Simulation summary

Task: estimate the vdW-DF2 result for potassium aluminium hydride (KAlH₄) [I4̄m2, No. 119] (remark: doubtful: it includes the strain energy of another functional's geometry).
Answer: formation energy -0.44 eV per atom
Experiment gives KAlH4 (Pnma) a formation enthalpy of -183.7 kJ/mol (single crystal, 298 K).

Q: What does PBE+D3 give for Cd₂Zn₃S₃Se₂ [R3m, No. 160] (remark: doubtful: it includes the strain energy of another functional's geometry)?
A: The formation energy is -0.72 eV per atom.

Task: estimate the DFT-PBEsol result for Y₃Sc₂In₃N₈ [Cm, No. 8].
Answer: formation energy -1.15 eV per atom

Q: What does SevenNet-l3i5 (machine-learned potential) give for WMoN2 [Pmma]?
A: The formation energy is -0.33 eV per atom.

Task: estimate the DFT (LDA) result for AuSn₈Sb [C222, No. 21] (remark: doubtful: it includes the strain energy of another functional's geometry).
Answer: formation energy 0.03 eV per atom

Q: What does MACE-MPA-0 (machine-learned potential) give for silver aluminum oxide (AgAlO₂) [P4/mmm, No. 123] (remark: doubtful: it includes the strain energy of another functional's geometry)?
A: The formation energy is -1.49 eV per atom.

Q: What does DFT-PBE give for β-brass (CuZn)?
A: The formation energy is -0.13 eV per atom.
In the lab, it shows a formation enthalpy of -23.45 kJ/mol (β′, 298 K).

Q: What does RPBE give for Pb₃SiO₈ [Cmmm, No. 65] (remark: doubtful: it includes the strain energy of another functional's geometry)?
A: The formation energy is -0.94 eV per atom.